With WC, we obtain for RbSeO2F (P2_1/m) (biaxially strained by -1.6% in the (001) plane) a calculated Eg (direct) of 3.614 eV.